* Ca₂P [No. 166], under biaxial strain of -1.5% in the (0001) plane: WC density of states within about 0.2 eV of the Fermi level 0.576 states/eV per atom, mean Fermi velocity 3.074 10⁵ m/s